Calculated properties

Sb1 V1 Zr1 [I4/mmm]
functional: PET-OMAD-S (machine-learned potential)
incompressibility: 132 GPa

VPt [P4/mmm], (101) surface, 6.6 Å film
functional: MEAM (force field)
surface energy per unit area: 2.33 J/m²

Al1 Co3 Ti2(100) surface [Cmmm], 8.2 Å film
functional: r2SCAN
remark: doubtful
mean NN distance: 2.466 Å
film thickness t from the outermost nuclear positions: 6.331 Å
shortest nearest-neighbor distance: 2.422 Å

As4 B1 Ga3 [P3m1]
functional: WC
D(E) averaged from about 0.4 eV below to about 0.4 eV above E_F: 0.030 states/eV per atom

Au1 Co1 Cu1 Sn3 [P-3m1], Pd_Cu, 1 in 6
functional: LDA
remark: doubtful: it includes the strain energy of another functional's geometry
ΔE_sub: -0.93 eV

Ti5Ge [C2/m], Ta substituting for Ti (site 1 of 3), 1 in 30
functional: r2SCAN
lattice parameter along the a axis: 3.943 Å
unit-cell parameter b: 13.03 Å
cell length c: 3.851 Å
mean dopant–neighbour distance over the 12 closest atoms: 2.869 Å
change in cell volume per atom: 0.237 %

Al2 C4 Ta1 Ti5 [P-3m1], neutral V_Ti (site 1 of 3), 48-atom cell
functional: r²SCAN+SOC
D(E) averaged from about 0.4 eV below to about 0.4 eV above E_F: 0.358 states/eV per atom

Ag4 Ti3 [I4/mmm], neutral V_Ag (next to 8 Ag and 6 Ti), 35-atom cell, Ag-rich
functional: AM05
remark: doubtful: it includes the strain energy of another functional's geometry
formation energy E_f: 1.69 eV